DFT results

Task: estimate the r²SCAN result for SrPtF6 in R-3, No. 148.
Answer: bulk modulus 17 GPa

Q: What does HSE06 give for Ba3TiSn2O9 in P-3m1?
A: The calculated band gap is 4.33 eV.

Q: What does r²SCAN give for Ba2Ca3Rh2 in C2/m?
A: The absorption of a small sphere in water (400 to 700 nm) is 22 μm²/μm³ and the absorption of a small sphere in water (700 to 1350 nm) is 6.9 μm²/μm³.

Q: What does r²SCAN give for TlYSiS4 in P21/m?
A: The r2SCAN gap without the coupling is 2.82 eV.

Q: What does r²SCAN give for Ti3Nb3Ir2 in R32?
A: The field gradient Vzz (Ti) is 2.67 ×10²¹ V/m², the field gradient's asymmetry (Ti) is 0.03, the quadrupole coupling size (Ti) is 16.0 MHz, the highest NQR line (Ti) is 3.42 MHz, the field gradient Vzz (Nb) is 15.8 ×10²¹ V/m² and the field gradient's asymmetry (Nb) is 0.00.

Q: What does r2SCAN+rVV10 give for Cs2Sc2US6 in C2/m?
A: The sizes of spin moments (with spin-orbit coupling, U) is 1.75 μB and the net spin moment (with spin-orbit coupling) is 1.89 μB per formula unit.

Task: estimate the r2SCAN+rVV10 result for Ba2PdAs2 in C2/m, No. 12.
Answer: nearest neighbours (Pd–As) 2.50 Å and nearest neighbours (Ba–As) 3.34 Å

Q: What does r²SCAN give for Ti2V3Mo4 in P-3m1?
A: The nearest neighbours (V–Mo) is 2.52 Å, the nearest neighbours (Mo–Mo) is 2.54 Å and the nearest neighbours (Ti–Mo) is 2.65 Å.

Q: What does r2SCAN+rVV10 give for RbTlMgCl4 in P2_1/m, No. 11?
A: The band centre from the valence band top (filled shells, Cl 3p) is -1.51 eV.

Q: What does r2SCAN+rVV10 give for AuNpCl6 in P-1, No. 2?
A: The magnetic moment is 0.00 μB/atom.

Task: estimate the r²SCAN result for Ca2Pt3AuSn4 in P-4m2, No. 115.
Answer: absorption of a small sphere in water (400 to 700 nm) 28 μm²/μm³ and absorption of a small sphere in water (700 to 1350 nm) 5.6 μm²/μm³

Q: What does r²SCAN give for AuSn4 in I4_1/a, No. 88 (remark: elastically unstable)?
A: The elastic constant (C16) is -6.8 GPa.